Formula; Functional; Remark; Thermochemical threshold at 0 K [eV]
dissociative electron attachment to gas-phase IrCl2 yielding IrCl⁻ + Cl; CCSD(T)//ωB97X-D3(BJ); "not checked against measurements; a ground state's spin is unsure"; 1.97